Computed values

formula	case	functional	remark	result
Cu(110) surface carrying 11.2 adsorbed hydrogen atoms per nm², with no termination before adsorption	reaction 1/2 H2(g) → H(surface), A = 0.72 nm² per surface cell	RPBE//r2SCAN+rVV10	r2SCAN+rVV10 missed its lab check	mean reaction energy (from zero up to this coverage) -0.04 eV; mean reaction energy (from 8.4 per nm² up to this coverage) -0.07 eV
initially bare Al(111), after adsorbing 1.2 Cl per nm²	reaction HCl(g) → Cl(surface) + 1/2 H2(g), 0.83 nm² cell	rev-vdW-DF2//r2SCAN+rVV10	r2SCAN+rVV10 missed its lab check	mean reaction energy (from zero up to this coverage) -1.28 eV